Simulation summary

When the (010) surface of PtNiGeSi (space group P21/m) (3.6 Å film) is calculated with PBE, the mean density of states in a window of roughly ±0.2 eV centred on E_F is 0.366 states/eV per atom. We ran PBEsol on the (010) surface of NbZrHfN3 (space group Imm2, no. 44) (8.9 Å thick) (remark: doubtful) and found that its mean density of states in a window of roughly ±0.2 eV centred on E_F is 0.425 states/eV per atom. When NiPdGe2 (space group Pmc21, no. 26) is calculated with PBEsol, the mean density of states in a window of roughly ±0.2 eV centred on E_F is 0.299 states/eV per atom. When the (110) surface of C11b molybdenum digermanide (11.8 Å thick) is calculated with r²SCAN, the mean density of states in a window of roughly ±0.2 eV centred on E_F is 0.617 states/eV per atom. We ran PBEsol on TiNiGeSi (space group Pmn21) and found that its mean density of states in a window of roughly ±0.2 eV centred on E_F is 0.329 states/eV per atom. When TaZrHfSe6 (space group Cm, no. 8) is calculated with optB88-vdW, the mean density of states in a window of roughly ±0.2 eV centred on E_F is 0.311 states/eV per atom. When the (100) surface of ZnCu6 (space group C2/m, no. 12) (5.1 Å thick) is calculated with PBEsol (remark: doubtful), the mean density of states in a window of roughly ±0.2 eV centred on E_F is 0.317 states/eV per atom. We ran LDA on a sheet of 1T-CrTe2 (space group P-3m1) (2 layers) and found that its mean density of states in a window of roughly ±0.2 eV centred on E_F is 0.678 states/eV per atom, its spin polarisation near the Fermi level is 55.93 % and its largest local spin magnetic moment μ_spin is 2.549 μB. When the (010) surface of Zr3CN2 (space group Immm) (6.9 Å film) is calculated with PBEsol, the mean density of states in a window of roughly ±0.2 eV centred on E_F is 0.299 states/eV per atom. When the (010) surface of VRuO4 (space group Cmmm, no. 65) (13.1 Å thick) is calculated with LDA, the mean density of states in a window of roughly ±0.2 eV centred on E_F is 0.640 states/eV per atom. We ran r²SCAN on the (110) surface of TiTaRu2 (space group P4/mmm) (8.7 Å film) and found that its mean density of states in a window of roughly ±0.2 eV centred on E_F is 0.612 states/eV per atom. We ran PBEsol on the (110) surface of Mo2Cr (space group I4/mmm) (6.5 Å film) (remark: doubtful) and found that its mean density of states in a window of roughly ±0.2 eV centred on E_F is 1.052 states/eV per atom. When the (110) surface of V2N (divanadium nitride) (space group I41/amd, no. 141) (4.2 Å thick) is calculated with PBEsol, the mean density of states in a window of roughly ±0.2 eV centred on E_F is 1.169 states/eV per atom. When the (0001) surface of hcp copper (space group P63/mmc, no. 194) (10.5 Å thick) is calculated with r²SCAN (remark: doubtful), the mean density of states in a window of roughly ±0.2 eV centred on E_F is 0.342 states/eV per atom. When the (10-10) surface of Hg2Na (space group P6/mmm, no. 191) (13.5 Å thick) is calculated with PBE, the mean density of states in a window of roughly ±0.2 eV centred on E_F is 0.375 states/eV per atom. When the (001) surface of Pb (lead) (space group Fm-3m, no. 225) (9.8 Å thick) is calculated with PBEsol, the mean density of states in a window of roughly ±0.2 eV centred on E_F is 0.439 states/eV per atom. We ran PBE on Cd2EuAs2 (space group P-3m1, no. 164) (remark: doubtful) and found that its mean density of states in a window of roughly ±0.2 eV centred on E_F is 0.283 states/eV per atom and its spin polarisation near the Fermi level is 85.02 %. We ran PBE+D3(BJ) on CuSe (space group P4/nmm) and found that its mean density of states in a window of roughly ±0.2 eV centred on E_F is 0.680 states/eV per atom and its Fermi velocity averaged over the Fermi surface is 4.740 10⁵ m/s. When the (111) surface of Co3Fe (space group Pm-3m) (4.0 Å film) is calculated with PBEsol (remark: doubtful), the mean density of states in a window of roughly ±0.2 eV centred on E_F is 1.357 states/eV per atom. We ran PBE on the (001) surface of AuGa (space group Pnma) (6.5 Å film) (remark: doubtful) and found that its mean density of states in a window of roughly ±0.2 eV centred on E_F is 0.285 states/eV per atom. We ran r²SCAN on a (010) thin film of NiPtSi2 (around 12 Å in thickness, indices relative to the ordered structure's axes, outermost Pt exchanged for Ir) and found that its mean density of states in a window of roughly ±0.2 eV centred on E_F is 0.343 states/eV per atom. We ran PBE on the (11-20) surface of In3TeSeS (space group P3m1) (8.3 Å film) and found that its mean density of states in a window of roughly ±0.2 eV centred on E_F is 0.352 states/eV per atom. When the (001) surface of WGeSi (space group Cmcm, no. 63) (7.0 Å thick) is calculated with r²SCAN, the mean density of states in a window of roughly ±0.2 eV centred on E_F is 0.583 states/eV per atom. We ran PBEsol on the (11-20) surface of WP (space group P-6m2) (6.4 Å film) and found that its mean density of states in a window of roughly ±0.2 eV centred on E_F is 0.590 states/eV per atom. We ran PBE+D3(BJ) on a sheet of MgNSe3 (space group R-3) (2 layers) and found that its mean density of states in a window of roughly ±0.2 eV centred on E_F is 0.192 states/eV per atom. When the (10-10) surface of ordered Hf0.5Ti0.5N (space group P-3m1, no. 164) (10.5 Å thick) is calculated with RPBE, the mean density of states in a window of roughly ±0.2 eV centred on E_F is 0.419 states/eV per atom. When the (110) surface of B2 CoGa (space group Pm-3m) (12.2 Å film) is calculated with PBE, the mean density of states in a window of roughly ±0.2 eV centred on E_F is 0.600 states/eV per atom. We ran PW91 on the (111) surface of Mg2Pb (magnesium plumbide) (space group Fm-3m, no. 225) (12.0 Å thick) and found that its mean density of states in a window of roughly ±0.2 eV centred on E_F is 0.079 states/eV per atom. We ran PBE on MoVN2 (space group P-3m1, no. 164) and found that its mean density of states in a window of roughly ±0.2 eV centred on E_F is 0.494 states/eV per atom and its Fermi velocity averaged over the Fermi surface is 4.757 10⁵ m/s. When the (100) surface of SnSb (space group P4/mmm) (18.6 Å film) is calculated with PBE (remark: doubtful), the mean density of states in a window of roughly ±0.2 eV centred on E_F is 0.662 states/eV per atom. When the (100) surface of umangite (Cu3Se2) (9.4 Å thick) is calculated with PBEsol, the mean density of states in a window of roughly ±0.2 eV centred on E_F is 0.674 states/eV per atom. When a (001) film of Sr2FeO4 (about 12 Å thick (on the ordered crystal's own axes)) is calculated with PBEsol (remark: doubtful), the mean density of states in a window of roughly ±0.2 eV centred on E_F is 0.262 states/eV per atom and the spin polarisation near the Fermi level is -45.53 %.